Formula & Symmetry & Case & Method & Remark & Result \\
\hline
Cd2KLi2RbTe4 & C222 & - & DFT-PBEsol & - & heat of formation -0.84 eV atom⁻¹ \\
Be2S3SeZn2 & P3m1 & - & PET-MAD-S 1.6 (machine-learned potential) & - & lowest ω_opt(Γ) (< 0 if imaginary) 56.97 cm⁻¹ \\
β-Br3CsPb & - & -3% strain along [001], no Poisson relaxation & DFT-HSE06 & doubtful: the result may have an error that comes from the set-up or the analysis & electron effective mass m* 0.26 mₑ \\
MgInAlTe4 & I-4 & - & PET-OMAD-S (machine-learned potential) & - & bulk modulus B 21 GPa \\